With DFT-PBE, we obtain for ordered NiGe0.5Si0.5 in Pmc2_1 a density of states within about 0.2 eV of the Fermi level of 0.282 states/eV per atom.
With PBE+D3(BJ), we obtain for a 2D form of ZrSnSe4 in P2/m (N = 2 layers) a density of states within about 0.2 eV of the Fermi level of 0.215 states/eV per atom.
Calculations on the (100) surface of FeB-type TiSi in Pnma (16.3 Å film) with DFT-PBE yield a surface energy of 2.32 J/m2.
Calculations on Ta2O5 in Cmmm with RPBE yield a calculated band gap of 2.25 eV. As measured, Ta2O5 (phase not stated) has a band gap of 4.0 eV (n-type).
Calculations on Pd substituting for Co in CoCuGe2 in Pmn21 (25% Pd) with DFT-PBEsol yield a lattice constant a of 3.531 Å, a lattice constant b of 5.363 Å, a lattice constant c of 5.893 Å, a mean distance from the doped site to its 10 nearest neighbours of 2.655 Å and a change in volume per atom of 3.557 %.
With DFT-PBEsol, we obtain for TiSiO4 in Cmmm a bulk modulus of 257 GPa.
Calculations on neutral Ne(i) in Cs2SnI6 double perovskite (supercell of 36 atoms) with DFT (r2SCAN) yield a largest shift of a host atom of 0.040 Å.
With hybrid DFT (HSE06), we obtain for Ni(Cu) in CuInS2 in P6_3/mmc (1-in-8 replacement) a calculated gap between filled and empty levels of 0.000 eV, a net spin moment of the cell of 1 μB and a largest spin moment on one atom of 0.943 μB.
Calculations on TiMoWReS8 in Pmm2 with PBE+D3(BJ) yield a density of 6.224 g/cm³, a mean distance to the nearest neighbour of 2.393 Å, a lattice constant a of 3.186 Å, a lattice constant b of 11.69 Å, a lattice constant c of 5.517 Å and a mean distance from Mo to its 6 nearest neighbours of 2.394 Å.
Calculations on neutral v(Al) in Al2SiO5 in Cmcm (supercell of 48 atoms) with DFT-PBEsol yield a net spin moment of the cell of 2.999 μB and a largest spin moment on one atom of 0.506 μB.
Calculations on the (11-20) face of hcp Fe in P6_3/mmc (7.3-Å-thick slab) with DFT-PBE (remark: doubtful) yield a work function of 3.90 eV. In the lab, Fe (Im-3m) shows a work function of 4.67 eV.
With DFT-PBEsol, we obtain for neutral H(i) in Ti5Ge3 in P6_3/mcm (supercell of 32 atoms) a density of states within about 0.4 eV of the Fermi level of 0.815 states/eV per atom.
With PBE+D3(BJ), we obtain for ordered InP0.4As0.4Sb0.2 in Cm a calculated gap between filled and empty levels of 0.000 eV.
Calculations on ordered Ge1.5Sn1.5P4 in P-6 with PET-MAD-S 1.6 (machine-learned potential) yield an elastic constant C44 of 14.40 GPa and a highest zone-centre vibration of the computed cell of 423.4 cm⁻¹.
With DFT (r2SCAN), we obtain for Ge(P) (site 1 of 2) in LaYP2O8 in I-4m2 (Ge doping level: 16.7%) a net spin moment of the cell of 0.980 μB and a largest spin moment on one atom of 0.123 μB.
With DFT-PBEsol, we obtain for Ca2AuN in Cmcm a calculated band gap of 0.00 eV.
Calculations on the (001) face of CoNiAs2 in Pnnm (5.4-Å-thick slab) with DFT-PBE yield a surface energy of 1.16 J/m2.
Calculations on Sb(Pb) in La5Pb3 in P6_3/mcm (1-in-12 replacement) with DFT-PBE yield a density of states within about 0.4 eV of the Fermi level of 1.105 states/eV per atom.
With r2SCAN+rVV10, we obtain for ordered In0.5Ga0.5Sb in P3m1 (remark: doubtful: it includes the strain energy of another functional's geometry) an energy of formation of -0.15 eV/atom.
Calculations on Te(I) in SbSeI in Pnma (Te doping level: 25%) with DFT (LDA) yield a calculated widest gap near the Fermi level of 0.928 eV and a calculated gap between filled and empty levels of 0.000 eV. As measured, undoped SbSeI (SbSI type, Pnma) has a band gap of 1.61 eV.
With DFT (r2SCAN), we obtain for the (100) face of Ta2W2CN3 in Imm2 (4.4-Å-thick slab) a calculated band gap of 0.00 eV.
With DFT (r2SCAN), we obtain for neutral Cd(Na) in NaCdSb in Pnma (supercell size: 24 atoms, reference: pure elements) a defect formation energy of 1.75 eV.
With DFT (r2SCAN), we obtain for the (11-20) face of ordered Hg0.25Mg0.75S0.5Se0.5 in P3m1 (10.4-Å-thick slab) an ionization energy of 6.09 eV.
Calculations on alpha-quartz SiO2 in P3221 with DFT-PBE yield a lattice constant a of 5.024 Å, a lattice constant c of 5.518 Å, a density of 2.482 g/cm³, a mean distance to the nearest neighbour of 1.636 Å and a shortest distance between two atoms of 1.636 Å. Experiment gives it a = 4.91, c = 5.394 Å (quartz) and a density of 2.65 g/cm³ (α-quartz (low quartz)).
With DFT-PBEsol, we obtain for the (010) face of NbMo in Cmmm (9.1-Å-thick slab) a work function of 4.56 eV.
Calculations on Sn substituting for In (site 2 of 2) in epsilon-InSe in P-6m2 (under +1.5% of biaxial strain in the (0001) plane, 1 in 16) with PBE+D3(BJ) (remark: doubtful: the moment doesn't fit the electron count, so bands are partly filled on this k-mesh) yield a net spin moment of the cell of 0.556 μB and a largest spin moment on one atom of 0.065 μB.
Calculations on BiSbI6 in R3 with PBE+D3(BJ) yield a calculated band gap of 2.13 eV.
Calculations on cubic BaCl2 with WC yield a calculated band gap of 5.57 eV.
Calculations on Cd5HgSe3Te3 in Cm with Stillinger-Weber (force field) (remark: without LO-TO splitting) yield a top optical phonon of 234 cm-1.
With DFT (r2SCAN), we obtain for Cd substituting for Na in NaIO2F2 in Cmcm (1 in 4) a lattice constant a of 7.209 Å, a lattice constant b of 7.158 Å, a lattice constant c of 7.201 Å, a mean distance from the doped site to its 6 nearest neighbours of 2.252 Å and a change in volume per atom of 1.128 %.
Calculations on S(N) in Ga2NP in P3m1 (1-in-9 replacement) with PBEsol+D3(BJ) yield a density of states within about 0.4 eV of the Fermi level of 0.062 states/eV per atom.
With DFT-PBE, we obtain for the (100) face of ZrNiSi2 in Pmn2_1 (5.8-Å-thick slab) a work function of 3.93 eV.